Computed values

PBEsol + Landauer transport gives substitutional Mn on the Ru site at the Σ5(310)[001] symmetric tilt grain boundary of CsCl-type RuAl (solute coverage 3.55 atoms/nm²) (remark: the same calculation in r2SCAN missed its lab check on pure metals' clean boundaries; what a magnetic solute adds depends strongly on the functional; may not be converged) a specific resistance of one spin channel alone (spin up) of 4.25 fΩ m² and a specific resistance of one spin channel alone (spin down) of 4.56 fΩ m². r2SCAN + Landauer transport gives Mn at the Σ13 (431)[-111] symmetric tilt grain boundary in fcc Cu (substituting for Cu, 3.07 solute atoms per nm²) (remark: this method missed its lab check on pure metals' clean boundaries; the functionals differ widely on the added resistance; what a magnetic solute adds depends strongly on the functional; may not be converged) a specific resistance of one spin channel alone (spin up) of 0.297 fΩ m² and a specific resistance of one spin channel alone (spin down) of 0.443 fΩ m².